First-principles data

Compound	Space group	Theory	Result
Bi2O2ICl	No. 99	r2SCAN+rVV10 shifted to the HSE06 gap	refractive index at long wavelengths 2.51; electronic permittivity 6.28; refractive index at 589 nm 2.65; birefringence at long wavelengths 0.182; birefringence at 589 nm 0.216; onset of direct absorption at 1 per μm 3.12 eV
ferric hypophosphite (Fe(H2PO2)3)	No. 148	r2SCAN+rVV10 shifted to the HSE06 gap	refractive index at long wavelengths 1.73; electronic permittivity 3.00; refractive index at 589 nm 1.76; birefringence at long wavelengths 0.072; birefringence at 589 nm 0.078; Abbe number 35
C13H14MnNO3	No. 5	r2SCAN+rVV10 shifted to the HSE06 gap	refractive index at long wavelengths 1.77; electronic permittivity 3.12; refractive index at 589 nm 1.80; birefringence at long wavelengths 0.085; birefringence at 589 nm 0.090; Abbe number 34
NaBaCe2(CO3)4F	P63/mmc	r2SCAN+U shifted to the HSE06 gap	refractive index at long wavelengths 1.66; electronic permittivity 2.77; refractive index at 589 nm 1.68; birefringence at long wavelengths 0.147; birefringence at 589 nm 0.152; Abbe number 76
Ag5ScF8	No. 82	r2SCAN shifted to the HSE06 gap	refractive index at long wavelengths 1.83; electronic permittivity 3.35; refractive index at 589 nm 1.87; birefringence at long wavelengths 0.000; birefringence at 589 nm 0.004; onset of direct absorption at 1 per μm 3.20 eV
(NH4)2Pd(C2O4)2·2H2O	P21/c	r2SCAN+rVV10 shifted to the HSE06 gap	refractive index at long wavelengths 1.65; electronic permittivity 2.74; refractive index at 589 nm 1.68; birefringence at long wavelengths 0.340; birefringence at 589 nm 0.377; Abbe number 32
Mg2Sn3O8	No. 12	r2SCAN shifted to the HSE06 gap	refractive index at long wavelengths 1.82; electronic permittivity 3.31; refractive index at 589 nm 1.85; birefringence at long wavelengths 0.057; birefringence at 589 nm 0.057; Abbe number 40
Na5Y4Si4O16F	No. 82	r2SCAN shifted to the HSE06 gap	refractive index at long wavelengths 1.69; electronic permittivity 2.87; refractive index at 589 nm 1.71; birefringence at long wavelengths 0.007; birefringence at 589 nm 0.007; Abbe number 62
C11H14Cl3NO6	No. 4	r2SCAN+rVV10 shifted to the HSE06 gap	refractive index at long wavelengths 1.63; electronic permittivity 2.64; refractive index at 589 nm 1.64; birefringence at long wavelengths 0.053; birefringence at 589 nm 0.056; Abbe number 55
Rb2WBr2F4	No. 139	r2SCAN+U+rVV10 shifted to the HSE06 gap	refractive index at long wavelengths 1.72; electronic permittivity 2.95; refractive index at 589 nm 1.75; birefringence at long wavelengths 0.171; birefringence at 589 nm 0.201; onset of direct absorption at 1 per μm 3.88 eV
CsAgCoCl4	P21/m	r2SCAN+U+rVV10 shifted to the HSE06 gap	refractive index at long wavelengths 1.77; electronic permittivity 3.13; refractive index at 589 nm 1.80; birefringence at long wavelengths 0.044; birefringence at 589 nm 0.048; Abbe number 34
RbKGeSeS2	No. 12	r2SCAN+rVV10 shifted to the HSE06 gap	refractive index at long wavelengths 2.00; electronic permittivity 4.01; refractive index at 589 nm 2.08; birefringence at long wavelengths 0.160; birefringence at 589 nm 0.191; Abbe number 18